At the HSE06-D3(BJ)//r2SCAN+rVV10 with a ωB97M-V cluster correction level, the etch step (*O)Si(OH)3 + H3PO4(g) → *OH + Si(OH)3(OPO(OH)2)(g) (H3PO4 breaking the last Si-O back bond; once the site has reacted with 2 H2O) on amorphous SiO2 surface with a coverage of 4.1 OH/nm² (scission of the 1.63 Å bond at the Si with starting Si-O bonds of 1.61, 1.61, 1.63 and 1.65 Å, in-plane cell area 1.45 nm²) (remark: r2SCAN+rVV10 missed its lab check on barriers; a higher saddle may lie on the way; one patch of a glass that a learned potential made; one site of one small amorphous model; the surface is metastable, as it has a lower form) shows an activation barrier (from the adsorbed state) of 1.95 eV, a transition-state energy (relative to the separated reactants) of 0.37 eV, a reverse barrier (from the adsorbed products) of 1.15 eV and an overall barrier (largest rise from any state to a later one, desorption included) of 2.02 eV.
According to DFT (r2SCAN), substitutional Pd on the Ti site in amorphous TiN (site-averaged) (remark: not checked against measurements; a learned potential made the glass) has a substitution energy (against bulk Pd and bulk Ti) of 3.16 eV.
According to DFT (r2SCAN), an O atom (bonded to 1 In, 2 Ga and 1 Zn; to 1 In and 2 Ga without the defect; 2.95 Å from the defect) at an O vacancy holding two H (charge 0; as two H on metals; the missing O was bonded to 2 In and 1 Zn; nearest metals In at 2.0 Å, Zn at 2.3 Å, In at 2.4 Å, Ga at 2.8 Å and Ga at 3.4 Å) in amorphous In-Ga-Zn-O (In:Ga:Zn = 3:2:1) (remark: not checked against measurements; a learned potential made the glass; with the core hole its sign may differ) has an initial-state O 1s binding-energy shift (relative to its element's mean in the defect-free film) of 0.47 eV and an initial-state O 1s binding-energy shift (relative to the same atom without the defect) of 0.01 eV.
According to transition-state theory on rev-vdW-DF2//r2SCAN+rVV10, the reaction O-H* + MoF6 → O-MoF5* + HF on Cu2O(100) with 5.6 bridging OH per nm² (a model of copper's native oxide) (1.43 nm² cell, gas at 10 Pa) (remark: this method missed its lab check on sticking probabilities; a spin crossing wasn't calculated; a structure isn't fully relaxed; an electron probably moves on adsorption; the adsorbed molecule is an ion) has a log10 of the net rate per site in s⁻¹, ignoring competing reactions (150 °C) of 4.1, a log10 of the net rate per site in s⁻¹, ignoring competing reactions (250 °C) of 4.2, a log10 of the net rate per site in s⁻¹, ignoring competing reactions (350 °C) of 4.0 and a log10 of the net rate per site in s⁻¹, ignoring competing reactions (450 °C) of 3.8.
At the r2SCAN+rVV10 level, MgCp2 adsorbed on bare Rh(111) (coverage 1.01 per nm², reacted: split into MgC5H5 (on Rh) and C5H5 (on Rh), 5 Mg-C bonds opened) (remark: this method missed its lab check; other products may be lower) shows a reactive adsorption energy from the gas (negative if exothermic) of -3.86 eV.
At the ωB97M-V//ωB97X-D3(BJ) level, the gas-phase ion-pair formation e⁻ + GeH2(NHMe2) → GeH2⁻ + HNMe2⁺ + e⁻ (remark: not checked against measurements) shows a thermochemical threshold energy at 0 K of 8.34 eV.
According to ωB97M-V//ωB97X-D3(BJ), the gas-phase ion-pair formation e⁻ + GaH(OiPr) → GaH⁻ + OiPr⁺ (rearranged) + e⁻ (remark: not checked against measurements) has a thermochemical threshold energy at 0 K of 7.80 eV.
At the ωB97M-V//ωB97X-D3(BJ) level, the gas-phase dissociation Mo(CO)2(NO) → Mo(CO)(NO) + CO (remark: not checked against measurements; a ground state's spin is unsure) shows a bond dissociation energy at 0 K of 1.49 eV.